Calculated properties

1. isolated Au adatom at the A-type step (square microfacet) of Os(0001): transition-state theory on RPBE with r²SCAN+rVV10's prefactor (remark: the same calculation in r2SCAN+rVV10 missed its lab check on barriers; only a scale, as the barrier is under 3 kT) rate per path of hopping on the terrace (250 °C) 6.8e+10 s⁻¹, rate per path of hopping on the terrace (400 °C) 1.2e+11 s⁻¹